Calculated properties

According to DFT-r2SCAN, one added water molecule (whole or as two hydroxyls) in amorphous In-Ga oxide (In:Ga = 3:1) (at a site beside a void where it rests at charge 0 as two hydroxyls, with O bonded to Ga at 1.95 Å, In at 2.14 Å, In at 2.30 Å, and O bonded to Ga at 1.88 Å, In at 2.24 Å, Fermi level at the conduction band minimum, against water vapour) (remark: a learned potential made the glass; not checked against measurements, and a related check on crystals missed; without dispersion; one site in one model; includes a lasting rearrangement of the glass) has an E^f (q = 0) of -0.88 eV.
At the optB88-vdW//rev-vdW-DF2 level, RuH(PF<sub>2</sub>)<sub>2</sub>(PF<sub>3</sub>)_ads on ruthenium (0001) (remark: the same calculation in rev-vdW-DF2 missed its lab check) shows an E<sub>form</sub> using solid Ru and HF, PH<sub>3</sub> and H<sub>2</sub> gases as references of -8.37 eV.
According to DD-PBE0, the O-site F dopant in amorphous InGaZnO (In/Ga/Zn = 3/1/2) (fourfold-coordinated O site, originally 1.98 Å from Zn, 2.01 Å from Ga, 2.08 and 2.18 Å from two In, Fermi level at the bottom of the conduction band, ½F<sub>2</sub> and ½O<sub>2</sub> as references) (remark: a learned potential made the glass; not checked against measurements; one site in one model; may include the glass's own relaxation) has an E^f (q = +1) of -0.37 eV and an E^f (q = -1) of -0.02 eV.
According to optB88-vdW//rev-vdW-DF2, RhHCl<sub>2</sub>_ads on rhodium (111) (remark: the same calculation in rev-vdW-DF2 missed its lab check) has a formation energy with Rh(s), HCl(g) and H<sub>2</sub>(g) as reference states of -1.69 eV.
According to HISS, the N_O defect in melt-quenched amorphous InGaZnO<sub>4</sub> (quench rate: 3 K/ps) (fourfold-coordinated O site, originally 1.96 Å from Zn, 2.02 Å from Ga, 2.19 and 2.26 Å from two In, Fermi level at the bottom of the conduction band, ½N<sub>2</sub> and ½O<sub>2</sub> as references) (remark: a learned potential made the glass; not checked against measurements, and a related check on crystals missed; a single hole may be bound too weakly; one site in one model) has an E^f (q = 0) of 4.99 eV.
According to RPBE//rev-vdW-DF2, the BBB ring adsorbed on Ir(211) (remark: the same calculation in rev-vdW-DF2 missed its lab check; some starts fell apart, so it may be short-lived) has a formation energy (reference species: BH<sub>3</sub>(g), H<sub>2</sub>(g)) of -3.07 eV.
According to optB88-vdW//rev-vdW-DF2, CH2C(O)CHCHCHCHCH adsorbed on Mo(110) (remark: the same calculation in rev-vdW-DF2 missed its lab check) has a formation energy referenced to gas-phase CH<sub>4</sub>, H<sub>2</sub>O and H<sub>2</sub> of 4.00 eV.
According to DD-PBE0, the O-site N dopant in amorphous InGaZnO (In/Ga/Zn = 2/1/2) (O site, d(O–Ga) = 1.82, 1.85 Å and d(O–Zn) = 1.98 Å in the pristine structure, E<sub>F</sub> = E<sub>CBM</sub>, chemical potentials from ½N<sub>2</sub> and ½O<sub>2</sub>) (remark: a learned potential made the glass; not checked against measurements, and a related check on crystals missed; one site in one model) has an E^f (q = +1) of 5.66 eV and an E^f (q = -1) of 3.64 eV.
According to r²SCAN+rVV10//rev-vdW-DF2, CHCHCHCHCHO adsorbed on Co(0001) (remark: the same calculation in rev-vdW-DF2 missed its lab check) has a formation energy referenced to gas-phase CH<sub>4</sub>, H<sub>2</sub>O and H<sub>2</sub> of 5.40 eV.
According to rev-vdW-DF2, CH<sub>3</sub>C(N)NH(ads) on CoAl(110) with Al/Co termination (remark: this method missed its lab check) has a formation energy referenced to gas-phase CH<sub>4</sub>, NH<sub>3</sub> and H<sub>2</sub> of 1.28 eV.
According to HISS, O_i near the a-Al<sub>2</sub>O<sub>3</sub>/a-InGaZnO<sub>4</sub> interface (5.0 Å into the amorphous Al2O3 from interface 2, bonded to 2 Al + 1 O at charge 0, bonded to 3 Al at charge -2, Fermi level at the VBM of amorphous InGaZnO4, against O2 molecules) (remark: one site in one model; not converged with the cell's size; not checked against measurements) has a defect formation energy E<sub>f</sub> for q = -1 of 3.68 eV.
According to r²SCAN+rVV10//rev-vdW-DF2, CH<sub>2</sub>CHCH on Si-terminated hexagonal MoSi<sub>2</sub>(10-11) (remark: the same calculation in rev-vdW-DF2 missed its lab check) has a formation energy (reference species: CH<sub>4</sub>(g), H<sub>2</sub>(g)) of 2.62 eV.
At the r²SCAN+rVV10//rev-vdW-DF2 level, NiCl on Al/Ni-terminated NiAl(110) with 7.5 preadsorbed Al(CH<sub>3</sub>) per nm² (periodic surface cell of 0.94 square nanometres) (remark: the same calculation in rev-vdW-DF2 missed its lab check on clean surfaces; the layer rearranges into a higher form than its reference, and a lower one may exist; an adsorbed state may be short-lived) shows a formation energy with Ni(s), HCl(g) and H<sub>2</sub>(g) as reference states of -0.30 eV and a weakening of adsorption relative to the clean surface (positive if weaker) of 0.09 eV.
At the optB88-vdW//rev-vdW-DF2 level, SiH adsorbed on Si-terminated C54-TiSi2(111) precovered with 17.6 Si per nm² (1.36 nm² cell) (remark: the same calculation in rev-vdW-DF2 missed its lab check on clean surfaces; the surface itself rearranges; the layer rearranges into a lower form than its reference; an adsorbed state may be short-lived; the layer has a lower arrangement that the search missed; the search may have missed a lower arrangement of the layer) shows a formation energy (reference species: SiH<sub>4</sub>(g), H<sub>2</sub>(g)) of -0.10 eV and a weakening of adsorption relative to the clean surface (positive if weaker) of -0.11 eV.
At the HISS level, an interstitial O<sub>2</sub> molecule in a-InGaZnO of composition In:Ga:Zn = 4:2:3 (void-adjacent site, q = 0 geometry: triplet O<sub>2</sub>, no metal bond on one O, d(O–In) = 2.58 Å for the other, E<sub>F</sub> = E<sub>CBM</sub>, referenced to gas-phase O<sub>2</sub>) (remark: a learned potential made the glass; not checked against measurements, and a related check on crystals missed; without dispersion; one site in one model) shows an E^f (q = 0) of 1.41 eV, an E^f (q = -1) of 0.04 eV and an E^f (q = -2) of -1.06 eV.
At the rev-vdW-DF2 level, Al(EtCp)Cl adsorbed on Al/Ir-terminated IrAl(110) (remark: this method missed its lab check) shows an E<sub>form</sub> using solid Al and CH<sub>4</sub>, HCl and H<sub>2</sub> gases as references of 2.61 eV.
According to HSE06 (relaxed in HSE06), an interstitial N<sub>2</sub> molecule in a-InGaZnO of composition In:Ga:Zn = 1:1:2 (site: beside a void, form at q = 0: N<sub>2</sub> molecule, metal bonds: none on either N, E<sub>C</sub> − E<sub>F</sub> = 0 eV, reference: N<sub>2</sub>(g)) (remark: a learned potential made the glass; not checked against measurements; without dispersion; one site in one model) has an E^f (q = 0) of 0.99 eV.
According to RPBE on r²SCAN geometries, Ta monovacancy in a-Ta<sub>50</sub>N<sub>32</sub>O<sub>18</sub> (average over sites) (remark: not checked against measurements; a learned potential made the glass; sites were chosen for an easy hop of the host's atom) has an energy of formation with respect to bulk Ta of 0.20 eV.